Computed values

Compound, Space group, System, Method, Remark, Result
Ta2VMoC4, R3m, -, hybrid DFT (HSE06), -, atomic volume 10.2 Å³/atom
Y2ZnPd3, R-3m, -, hybrid DFT (HSE06), -, bulk modulus B_0 107 GPa
AlSiS3, P-31m, -, DFT (r2SCAN), -, effective mass of electrons 0.44 mₑ
Al3Si, Pm-3m, -, DFT-LDA, -, formation energy per atom 0.10 eV/atom
Co2AuCu, P4/mmm, -, DFT (r2SCAN), -, mean density of states in a window of roughly ±0.2 eV centred on E_F 0.472 states/eV per atom; avg. Fermi velocity v_F 4.678 10⁵ m/s; degree of spin polarisation around E_F -42.84 %; highest spin moment of any atom 2.027 μ_B
Al4BAs3Sb2, R3m, -, PET-OMat-S (machine-learned potential), without LO-TO splitting, top zone-centre optical mode 593 1/cm
BaCdPt2O6, Amm2, -, MACE-MPA-0 (machine-learned potential), doubtful: the cell is unstable against strain in DFT, "G_Hill 30.08 GPa; Hill-averaged Young's modulus 83.08 GPa; Poisson's ratio (Voigt–Reuss–Hill average) 0.381; polycrystalline longitudinal elastic wave velocity v_l 4.101 km s⁻¹; speed of sound (shear waves, polycrystal) 1.798 km s⁻¹; Debye temperature from elastic constants 256.2 K"
K2Ag2SeTe, P-6m2, -, SCAN+rVV10, -, formation energy per atom -0.74 eV/atom
TaIrSi, F-43m, (001)-plane biaxial strain: -1.5%, DFT (r2SCAN), -, "lowest zone-centre optic mode frequency (negative when imaginary) 202.9 1/cm; lattice thermal conductivity at 300 K, averaged over x, y and z 50.43 W/(m·K); 300 K lattice thermal conductivity (LTC) transverse to the c axis 51.01 W/(m·K); c-axis lattice thermal conductivity at 300 K 49.27 W/(m·K); average κ_L at 300 K (isotopically pure) 51.08 W/(m·K)"
Hf3AuAl3Si2, P-62m, -, DFT (r2SCAN), -, mean density of states in a window of roughly ±0.2 eV centred on E_F 0.489 states/eV per atom
wurtzite GaAs, P6_3mc, "(11-20) in-plane biaxial strain of +3%, no out-of-plane cell relaxation", DFT-LDA, -, total energy per atom referenced to zero strain 20.97 meV/atom; ⟨σ_∥⟩ (tension positive) 4.692 GPa
MgHgSe2, R-3m, -, DFT (r2SCAN), -, calculated band gap 1.27 eV
Sc2MnRu2Sn, P-3m1, -, DFT (r2SCAN), -, unit-cell edge length a 4.575 angstrom; unit cell dimension c 5.534 angstrom; volumetric mass density 7.708 g/cm3; avg. NN distance r_NN 2.746 angstrom
Dy2CuAu, Fm-3m, -, SevenNet-l3i5 (machine-learned potential), -, atomic volume 22.2 Å³/atom
Cu2In2SeSTe2, C2, -, r2SCAN+D3(BJ)-ATM, -, formation energy per atom -0.45 eV/atom
KCsO, P4/nmm, -, DFT-LDA, -, atomic volume 24.7 Å³/atom